DFT results

Compound & Space group & Case & Method & Result \\
\hline
tetragonal PdCoLa₂C & P4/mmm & Pd(Co)[0], cell size N_atoms = 30 & SOGGA & density of states within about 0.4 eV of the Fermi level 0.540 states/eV per atom \\
rhombohedral Cu₃Pt₄ & R3 & - & DFT-HSE06 & density of states within about 0.4 eV of the Fermi level 0.496 states/eV per atom \\
monoclinic Zn₅Ag₂Ir & C2/m & V(Ag)[0], cell size N_atoms = 32 & vdW-DF-cx & density of states within about 0.4 eV of the Fermi level 0.303 states/eV per atom \\
orthorhombic Ni₈PdFeMn₂ & Amm2 & - & DFT (LDA) & density of states within about 0.4 eV of the Fermi level 1.037 states/eV per atom; spin polarisation near the Fermi level -4.06 %; largest spin moment on one atom 3.330 μB \\